Q: What does r2SCAN+rVV10 give for the etch step (*O)3Si(OH) + HF(g) → (*O)2SiF(OH) + *OH (HF breaking the Si-O back bond, with a neighbouring group of the surface as the proton's relay) on OH-terminated a-SiO₂, 4.1 OH/nm² (initial d(Si–O) = 1.59, 1.61, 1.64, 1.65 Å at one Si site, 1.45 nm² supercell) (remark: one patch of a glass that a learned potential made; one site of one small amorphous model; the surface is metastable, as it has a lower form)?
A: The length of the new Si-F bond in the product is 1.59 Å, the length of the new O-H bond in the product (shorter of two) is 0.96 Å and the length of the new O-H bond in the product (longer of two) is 0.97 Å.